According to HSE06+D3(BJ), a neutral H self-interstitial (H_i) in PH4Br (P4/nmm) (48-atom cell) has a calculated widest gap in the density of states around E_F of 2.623 eV, a calculated gap between the highest occupied and lowest unoccupied levels of 2.623 eV and a net spin magnetisation per cell of 1 Bohr magnetons. According to PBEsol, In2BaPo4 (I422) has a compression modulus of 23 GPa. At the LDA level, the (11-20) surface plane of Ti3VC3N (R3m) (7.5 Å film) (remark: doubtful: it includes the strain energy of another functional's geometry) shows a surface energy γ of 3.80 J/m^2. At the HSE06 level, a neutral S self-interstitial (S_i) in Pb8SSe7 (Pmmm) (32-atom cell) shows a calculated widest gap in the density of states around E_F of 0.778 eV and a calculated gap between the highest occupied and lowest unoccupied levels of 0.778 eV. According to PBEsol, Ge substituting for Al in InAlSb2 (R3m) (1 in 7) has an energy of substitution of 1.02 eV. According to PBEsol, MoTaSiC3 (Cm) has a θ_D from elastic constants of 440.9 K. At the MACE-MPA-0 (machine-learned potential) level, CuPd2Mg (Fm-3m) shows a formation energy from the elements of -0.48 eV per atom. At the MS-B86bl level, the (10-10) surface plane of ZnRuLa (P-62m) (12.0 Å film) shows a work function Φ of 2.63 eV. According to HSEsol, Y incorporated on the Ca sublattice (Y_Ca) in CuCa2O3 (Immm) (25% Y) has an electronic density of states near the Fermi level (within about 0.4 eV) of 0.193 states/eV per atom. At the PBEsol level, Cu2Ag (P3112) shows a lowest q = 0 optical phonon frequency ν_opt (minus sign if imaginary) of 72.29 cm^-1. At the LDA level, the (110) surface of LaGa4Al (Cmcm) (8.6 Å film) (remark: doubtful: it includes the strain energy of another functional's geometry) shows a surface energy γ of 0.82 J/m^2. According to rev-vdW-DF2, Zr5P2Se4 (C2/m) has an electronic density of states near the Fermi level (within about 0.4 eV) of 0.348 states/eV per atom. According to r2SCAN, Cl incorporated on the Te sublattice (Cl_Te) (4-fold site) in AgPt4Te8 (I-4m2) (1 in 16) has an energy of substitution of -0.07 eV. According to r2SCAN+D3(BJ), Hf4Se5S3 (Pm) has a compression modulus of 35 GPa. At the PBEsol level, the (0001) surface plane of Mn2MgF6 (R-3) (10.1 Å film) shows a magnetization M of 1.11 μ_B/atom. According to r2SCAN, Mn2FeGe3 (Cmmm) has an a of 5.057 Å, a cell parameter along the b axis of 8.607 Å and a lattice constant c of 4.094 Å. According to PBEsol, ZnAgPS4 (I-4) has a formation energy from the elements of -0.39 eV per atom. At the HISS level, the (110) surface of TiTaMo2 (P4mm) (4.4 Å film) shows an electronic density of states near the Fermi level (within about 0.2 eV) of 1.002 states/eV per atom. At the r2SCAN+rVV10 level, the (11-20) surface plane of RuCrMo2N4 (P3m1) (7.0 Å film) shows an electronic density of states near the Fermi level (within about 0.2 eV) of 0.569 states/eV per atom. According to LDA, the (001) surface plane of Li2TeS3 (P21/c) (11.5 Å film) (remark: doubtful: it includes the strain energy of another functional's geometry) has a surface energy γ of 0.47 J/m^2. According to PET-OMat-S (machine-learned potential), SnNa2Cl4 (Cmmm) has a compression modulus of 15 GPa. At the PBEsol level, the (110) surface plane of Nb2TaTiN4 (P4mm) (10.8 Å film) shows a work function Φ of 3.10 eV. According to r2SCAN+rVV10, a neutral Mn antisite on the Cu site (Mn_Cu) in MnCuTlSe2 (I-4m2) (25-atom cell, from the pure elements) (remark: not the ground state; doubtful: it includes the strain energy of another functional's geometry) has a defect formation energy of 0.11 eV. At the r2SCAN level, a (0001) film of Co2Si3 (about 9 Å thick, with Al for the outermost Si) shows a work function Φ of 3.92 eV.